Calculated properties

amorphous indium gallium oxide with an atomic In:Ga ratio of 1:2, O atom (bonded to 1 In and 2 Ga; 3.60 Å from the defect) at interstitial H (charge +1; as a hydroxyl; nearest metals Ga at 2.4 Å, Ga at 2.5 Å, In at 2.5 Å, Ga at 2.6 Å and In at 2.8 Å) / DFT (r2SCAN) (remark: not checked against measurements; a learned potential made the glass; without the cell's charged background, about 0.2 eV higher per unit of positive charge; with the core hole its sign may differ) / initial-state O 1s binding-energy shift (relative to its element's mean in the defect-free film) -0.04 eV / initial-state O 1s binding-energy shift (relative to the same atom without the defect) 0.16 eV
amorphous multicomponent oxide with In, Ga and Zn cations in a mole ratio of 3:1:1, O atom (bonded to 1 In, 1 Ga and 2 Zn; to 1 In, 1 Ga and 1 Zn without the defect; 3.34 Å from the defect) at interstitial H (charge -1; as a hydroxyl; nearest metals Ga at 2.6 Å, Ga at 2.7 Å, In at 2.7 Å, In at 2.8 Å and In at 3.2 Å) / DFT (r2SCAN) (remark: not checked against measurements; a learned potential made the glass; metals trap two of the electrons, and in HSE06 such forms are almost never as stable as charge +1; without the cell's charged background, about 0.2 eV higher per unit of positive charge; with the core hole its sign may differ) / initial-state O 1s binding-energy shift (relative to its element's mean in the defect-free film) 0.22 eV / initial-state O 1s binding-energy shift (relative to the same atom without the defect) 0.05 eV
amorphous indium zinc oxide with an atomic In:Zn ratio of 1:2, O atom (bonded to 1 In and 3 Zn; 2.26 Å from the defect) at an O vacancy (charge +2; the missing O was bonded to 2 In and 2 Zn; nearest metals In at 2.4 Å, Zn at 2.5 Å, Zn at 2.7 Å, In at 2.8 Å and Zn at 2.9 Å) / DFT (r2SCAN) (remark: not checked against measurements; a learned potential made the glass; includes a lasting rearrangement of the glass; without the cell's charged background, about 0.2 eV higher per unit of positive charge; with the core hole its sign may differ) / initial-state O 1s binding-energy shift (relative to its element's mean in the defect-free film) 0.20 eV / initial-state O 1s binding-energy shift (relative to the same atom without the defect) 0.44 eV
amorphous multicomponent oxide with In, Ga and Zn cations in a mole ratio of 3:2:1, O atom (bonded to 1 In, 1 Ga and 1 Zn; 2.66 Å from the defect) at an O vacancy with one H 2.4 Å away (charge -1; as H on metal; the missing O was bonded to 1 In, 1 Ga and 2 Zn; the metals nearest to the vacant site are In at 1.7 Å, In at 1.9 Å, Ga at 2.5 Å, In at 2.5 Å and In at 3.4 Å) / DFT (r2SCAN) (remark: not checked against measurements; a learned potential made the glass; it may ionize in a larger cell; metals trap two of the electrons, and in HSE06 such forms are almost never as stable as charge +1; without the cell's charged background, about 0.2 eV higher per unit of positive charge; with the core hole its sign may differ) / initial-state O 1s binding-energy shift (relative to its element's mean in the defect-free film) -0.30 eV / initial-state O 1s binding-energy shift (relative to the same atom without the defect) -0.10 eV
amorphous In-Ga-Zn oxide (In:Ga:Zn = 5:1:6), O atom (bonded to 1 In, 1 Ga and 2 Zn; 3.76 Å from the defect) at interstitial H (charge -1; as a hydroxyl; nearest metals Zn at 2.3 Å, In at 2.5 Å, Ga at 2.8 Å, In at 3.0 Å and Zn at 3.2 Å) / DFT (r2SCAN) (remark: not checked against measurements; a learned potential made the glass; it may ionize in a larger cell; metals trap two of the electrons, and in HSE06 such forms are almost never as stable as charge +1; includes a lasting rearrangement of the glass; without the cell's charged background, about 0.2 eV higher per unit of positive charge; with the core hole its sign may differ) / initial-state O 1s binding-energy shift (relative to its element's mean in the defect-free film) 0.69 eV / initial-state O 1s binding-energy shift (relative to the same atom without the defect) 0.49 eV
amorphous indium gallium oxide with an atomic In:Ga ratio of 2:1, O atom (bonded to 3 In and 1 Ga; 2.77 Å from the defect) at an O vacancy holding one H (charge -1; as H on metal; the missing O was bonded to 2 In and 1 Ga; nearest metals In at 1.9 Å, In at 2.0 Å, Ga at 2.8 Å, In at 3.4 Å and In at 3.4 Å) / DFT (r2SCAN) (remark: not checked against measurements; a learned potential made the glass; it may ionize in a larger cell; metals trap two of the electrons, and in HSE06 such forms are almost never as stable as charge +1; includes a lasting rearrangement of the glass; without the cell's charged background, about 0.2 eV higher per unit of positive charge; with the core hole its sign may differ) / initial-state O 1s binding-energy shift (relative to its element's mean in the defect-free film) -0.13 eV / initial-state O 1s binding-energy shift (relative to the same atom without the defect) -0.09 eV
amorphous multicomponent oxide with In, Ga and Zn cations in a mole ratio of 4:1:1, O atom (bonded to 3 In and 1 Zn; to 2 In and 1 Zn without the defect; 3.60 Å from the defect) at an O vacancy holding two H (charge +2; as one H on metal and a hydroxyl; the missing O was bonded to 4 In; nearest metals In at 2.1 Å, In at 2.3 Å, In at 2.5 Å, In at 2.6 Å and Ga at 3.3 Å) / DFT (r2SCAN) (remark: not checked against measurements; a learned potential made the glass; without the cell's charged background, about 0.2 eV higher per unit of positive charge; with the core hole its sign may differ) / initial-state O 1s binding-energy shift (relative to its element's mean in the defect-free film) 0.28 eV / initial-state O 1s binding-energy shift (relative to the same atom without the defect) 0.45 eV
amorphous multicomponent oxide with In, Ga and Zn cations in a mole ratio of 1:4:1, O atom (bonded to 3 Ga; 3.67 Å from the defect) at interstitial H (charge +1; as a hydroxyl; nearest metals Ga at 2.3 Å, Ga at 2.4 Å, Ga at 2.7 Å, Ga at 3.0 Å and Ga at 3.0 Å) / DFT (r2SCAN) (remark: not checked against measurements; a learned potential made the glass; without the cell's charged background, about 0.2 eV higher per unit of positive charge; with the core hole its sign may differ) / initial-state O 1s binding-energy shift (relative to its element's mean in the defect-free film) -0.05 eV / initial-state O 1s binding-energy shift (relative to the same atom without the defect) 0.16 eV